First-principles data

[PBEsol] cubic Ga4 Ir1 Ru3 [Im-3m] (remark: doubtful): excess enthalpy over a mechanical mixture of Pm-3m IrGa and Pm-3m RuGa = -30.36 meV atom⁻¹